Computed values

Within r²SCAN, NiFe2Mn [P3m1, No. 156] is found to have a unit-cell edge length a of 2.602 Å and a c-axis lattice parameter of 8.420 Å.
Within HSE, gallium sesquioxide [Pbcn, No. 60] is found to have a unit-cell edge length a of 7.349 Å, a b lattice parameter of 4.991 Å, a c-axis lattice parameter of 5.105 Å, a density of 6.649 g/cm3, an avg. NN distance rNN of 1.934 Å and a shortest interatomic distance of 1.929 Å. Experiment gives Ga2O3 (corundum, R-3c) a density of 6.44 g/cm³ (calculated from unit cell).